DFT results

| crystal | case | method | result |
|---|---|---|---|
| the second transition state in the aqueous cleavage of the Ga-P bond of Ga(OH)2(H2O)-PH2 (a cluster model of GaP) by HF | 3 further explicit waters, etchant at 1 mol/L, direct path with no adduct; at this point: Ga-F forms, Ga-P breaks and H transfer | B3LYP-D4/C-PCM | Ga-P distance (bond to the leaving group) 2.517 Å; magnitude of the imaginary frequency 51 cm-1; Ga-F distance (forming bond) 2.447 Å; angle between the forming bond and the bond to the leaving group 174 degrees |
| TS1 for aqueous H2O2 oxidation of the Ga-P bond in the GaP cluster Ga(OH)2(H2O)-PH2 | 2 further explicit waters, etchant at 1 mol/L, multistep oxidation; at this point: Ga-O forms and 2 H transfers | B3LYP-D4/C-PCM | Ga-P distance (bond to the leaving group) 2.338 Å; magnitude of the imaginary frequency 851 cm-1; Ga-O distance (forming bond) 2.102 Å; angle between the forming bond and the bond to the leaving group 95 degrees |
| first intermediate along the pathway for aqueous Ga–P cleavage by H3PO4 in GaP modeled as the Ga(OH)2(H2O)-PH2 cluster | no further explicit waters, etchant at 1 mol/L, a path on which the metal first binds the new group; at this point: with the bond whole and a new group other than water on the metal | B3LYP-D4/C-PCM | Ga-P distance (bond to the leaving group) 2.315 Å |